Crystal  Space group  System  Theory  Remark  Result  observed
antifluorite Mg2Ge  Fm-3m  -  WC+SOC  doubtful: the gap is so narrow that the bands may be crossed or inverted  calculated bandgap energy 0.02 eV  band gap 0.57 eV (CaF2 type, indirect, optical)
VZr2N3  I4/mmm  -  r²SCAN  -  magnetization M 0.38 Bohr magnetons per atom  -
NbHfCSi  #160  -  PET-OMAD-S (machine-learned potential)  without LO-TO splitting  maximum zone-center phonon frequency (no LO-TO splitting) 627 cm⁻¹  -
ordered ZnZr₀.₅Ti₀.₅O₃  #12  -  rigid-ion Morse (force field)  -  volume per atom 12.4 Å³/atom  -
magnesium copper tin telluride (MgCu₂SnTe₄)  #82  -  GGA-PBEsol  -  cell parameter a 6.161 Å; c 12.32 Å; D_calc 5.542 g cm⁻³; average distance from each atom to its closest neighbor 2.609 Å; d_min(Sn–first shell) 2.809 Å; distance from Sn to its farthest first-shell neighbor 2.809 Å  -
ordered Sn₀.₅Ge₀.₅  #44  uniaxial [010] strain of -2%  GFN1-xTB (tight binding)  -  volume per atom 28.2 Å³/atom  -
gallium aluminum antimonide (Ga₂AlSb₃)  #12  (001) plane strained biaxially by +2%, remaining dimensions unchanged  r²SCAN  -  near-Fermi-level density of states (DOS, window half-width ≈ 0.2 eV) 0.338 states/eV per atom; strain-induced change in total energy 7.797 meV/atom; half-trace of the in-plane stress tensor (compression negative) 2.601 GPa  -
ordered GaP₀.₅As₀.₅  #8  uniaxial [001] strain of +0.8%  HSE06@PBE  -  calculated Eg^dir 1.705 eV  GaP0.5As0.5 (alloy, F-43m): smallest direct gap 2.04 eV (polycrystal, 1e+17 carriers per cm³, 300 K, electroreflectance)
cadmium zinc oxide (CdZn₂O₃)  #8  uniaxial [100] strain of +2.25%  GLLB-SC  -  calculated bandgap energy 1.52 eV  -
FeCo₂Pd intermetallic  #10  -  SevenNet-l3i5 (machine-learned potential)  -  compression modulus 198 GPa  -
AgSrSeF  #129  -  HSE06@PBE  -  calculated Eg^dir 1.973 eV  -
W2TiSi3  Cm  -  GGA-PBEsol  -  calculated bandgap energy 0.00 eV  -